Calculated properties

At the r2SCAN level, Sc6TeSe3S2 (C2/m, monoclinic) shows a states at the Fermi level per eV per atom of its element (Sc 3d) of 1.00, a states at the Fermi level per eV per atom of its element (Te 5s) of 0.006, a states at the Fermi level per eV per atom of its element (Te 5p) of 0.056, a states at the Fermi level per eV per atom of its element (Se 4p) of 0.073 and a states at the Fermi level per eV per atom of its element (S 3p) of 0.054.
According to r2SCAN shifted to the HSE06 gap+SOC, Bi2AlS4I (C2/m, monoclinic) has a calculated onset above band gap of 0.07 eV, an onset of direct absorption at 10 per μm of 2.39 eV, a direct absorption at 589 nm of 6.1 per μm and an efficiency of an ideal solar cell 0.5 μm thick by direct absorption of 28.3 %.